{"formula": "MgNb2O6", "sg": "Pbcn", "xc": "r²SCAN, Reuss's bound at 300 K", "Reuss bulk modulus at 300 K by r2SCAN [GPa]": 143.5}
{"formula": "Rh3Tl2S2", "sg": "R-3m", "xc": "r²SCAN+rVV10, Reuss's bound at 300 K", "Reuss bulk modulus at 300 K by r2SCAN [GPa]": 91.8}